Calculated properties

- InAuLa₂Se₅ [Cmc2₁]: r²SCAN+rVV10 occupied In 5s band centre relative to the VBM -6.16 eV, In 5p orbital occupancy per atom 1.6, Se 4p orbital occupancy per atom 4.6, occupied Se 4p band centre relative to the VBM -2.47 eV
- Bi₄Au₃AgSr₂ [P4̄m2]: r²SCAN+rVV10 heat of formation -0.44 eV/atom